Calculated properties

[r²SCAN] A15 V3Al, Bi substituting for Al, 1 in 8 (remark: doubtful): net μ_spin per cell = 12.15 Bohr magnetons
[DFT-LDA] ScIn4GaN6 (No. 8), C(N) center (site 5 of 6), substitution level 1/18: net μ_spin per cell = 1 Bohr magnetons, largest on-site spin moment = 0.330 Bohr magnetons